| compound | space group | case | theory | remark | result | measured |
|---|---|---|---|---|---|---|
| rhombohedral Fe1 La2 Li1 O6 | R$\bar{3}$, No. 148 | Ti$_{\mathrm{Fe}}$ defect, substitution level 1/4 | PBEsol+DMFT | not the ground state | largest lasting magnetic moment of any d shell in the paramagnetic regime 2.792 μ_B; maximum short-time (τ = 0) d-shell moment 3.071 μ_B | - |
| rhombohedral Al2 S3 | R$\bar{3}$c, No. 167 | - | PBEsol+D3 | - | formation energy from the elements -1.21 eV per atom | Al2 S3 (P61): formation enthalpy = -172.9 kcal/mol (298 K, combustion microbomb calorimetry) |
| monoclinic Ge8 S1 Se5 Te2 | Pm, No. 6 | Ga$_{\mathrm{Ge}}$ defect (site 6 of 8), substitution level 1/16 | rVV10 | doubtful: it relaxed to a cell whose proportions differ from the given one's by over 8% | theoretical maximum gap around the Fermi energy 0.630 eV; theoretical E$_{LUMO}$ − E$_{HOMO}$ 0.000 eV | - |
| WO3 | P-421m | Sn substituting for W, 1 in 8 | DFT-PBEsol | doubtful: the moment doesn't fit the electron count, so bands are partly filled on this k-mesh | total magnetic moment per cell 0.863 μ_B; maximum atom-resolved spin moment 0.070 μ_B | - |
| Ti$_{2}$AlN MAX phase | - | P$_{\mathrm{N}}$ defect, substitution level 1/8 | DFT-PBEsol | - | substitution energy 3.54 eV | - |
| (11$\bar{2}$0) rhombohedral O1 Y1 surface | R$\bar{3}$m, No. 166 | 10.7 Å slab | DFT (LDA) | - | workfunction 2.85 eV | - |
| (11$\bar{2}$0) rhombohedral Ba1 O3 Sn1 surface | R$\bar{3}$, No. 148 | 11.4 Å slab | DFT (LDA) | doubtful: it includes the strain energy of another functional's geometry | γ$_{surf}$ 0.86 J m⁻² | - |
| orthorhombic S1 Se1 W1 | Pnma, No. 62 | isolated sheet, 2-layer stack | rVV10 | doubtful | electron effective mass m* 0.63 m_e | - |
| (110) tetragonal Fe1 Hf2 Pt1 Sb2 surface | I$\bar{4}$2d, No. 122 | 4.4 Å slab | DFT-HSE06 | doubtful: it includes the strain energy of another functional's geometry | γ$_{surf}$ 1.70 J m⁻² | - |
| rhombohedral Ag5 Cu1 Sn6 | R$\bar{3}$, No. 148 | - | r2SCAN+SOC | - | formation energy from the elements 0.10 eV per atom | - |
| monoclinic Ge1 La1 Rh1 | C2/m, No. 12 | - | DFT-PBEsol | - | lowest Γ-point phonon frequency excluding acoustic modes (imaginary reported as negative) 61.74 cm⁻¹ | - |
| Co2Ni | I41/amd | - | PET-OMat-S (machine-learned potential) | - | bulk modulus K 179 GPa | - |